DFT results

Q: What does r²SCAN give for AlNiPPd₄ [P4/mmm]?
A: The magnitude of e²qQ/h at the Al site is 2.40 MHz, the maximum aluminum nuclear quadrupole resonance (NQR) frequency is 0.721 MHz, the principal component of the electric field gradient at the phosphorus site is 0.66 ×10²¹ V/m² and the asymmetry parameter of the electric field gradient at P is 0.00.

Task: estimate the r²SCAN result for As₂CdCuLa₂O₂ [P-4m2].
Answer: magnitude of e²qQ/h at the As site 55.5 MHz and maximum arsenic nuclear quadrupole resonance (NQR) frequency 30.3 MHz

Q: What does r²SCAN give for BaTb2ZnO5 [Pnma]?
A: The magnitude of e²qQ/h at the Zn site is 12.8 MHz and the maximum zinc nuclear quadrupole resonance (NQR) frequency is 3.82 MHz.

Task: estimate the r²SCAN result for MgPt2Ge [Cmcm].
Answer: magnitude of e²qQ/h at the Ge site 28.0 MHz and maximum germanium nuclear quadrupole resonance (NQR) frequency 4.48 MHz